DFT results

At the DFT-r2SCAN level, LiAgVF6 [No. 149] (on the lattice of NaLiVF6) shows a net spin moment of 0.11 Bohr magnetons per atom.